Task: estimate the RPBE on rescaled r²SCAN geometries result for Cl at a vacancy trap on the Ti sublattice of tetragonal Ti₂CN (space group #141) (remark: not checked against measurements; the lowest interstitial has a host atom off its site, which may take a high barrier to reach; in the undisturbed crystal it would dissolve less, bind to vacancies much more strongly and perhaps move faster; the small cell strains the interstitial, raising its energy).
Answer: log10 of the vacancies per host atom needed to trap half of the Cl (100 °C) -72.5, log10 of the vacancies per host atom needed to trap half of the Cl (400 °C) -40.3 and log10 of the vacancies per host atom needed to trap half of the Cl (800 °C) -25.3